Computed values

crystal	space group	system	theory	remark	mean in-plane Cauchy stress at a biaxial strain of 4% [GPa]	mean in-plane Cauchy stress at a biaxial strain of 6% [GPa]	mean in-plane Cauchy stress at a biaxial strain of 8% [GPa]	mean in-plane Cauchy stress at a biaxial strain of 10% [GPa]	mean in-plane Cauchy stress at a biaxial strain of 12% [GPa]	mean in-plane Cauchy stress at a biaxial strain of 14% [GPa]
Ru	Fm-3m	in biaxial tension in (111), equal strains in the plane, free along its normal	PBEsol	past the first instability in r2SCAN	25.0	33.2	39.1	43.1	45.4	45.9